Computed values

crystal & symmetry & case & method & result \\
\hline
V3Sb2 & R-3m & - & r²SCAN & density of electronic states g(E) within roughly 0.4 eV on either side of the Fermi level 0.707 states/eV per atom \\
WMoAl10 & P312 & neutral Al vacancy (site 3 of 5), 48-atom cell & GGA-PBE & density of electronic states g(E) within roughly 0.4 eV on either side of the Fermi level 0.252 states/eV per atom \\
V3AsP2 & Cmcm & - & optB88-vdW & density of electronic states g(E) within roughly 0.4 eV on either side of the Fermi level 0.795 states/eV per atom; mixing enthalpy with respect to P63/mmc VP and P63/mmc VAs 9.462 meV atom⁻¹ \\
HfZr2TiSi4 & Pm & - & WC & density of electronic states g(E) within roughly 0.4 eV on either side of the Fermi level 0.353 states/eV per atom \\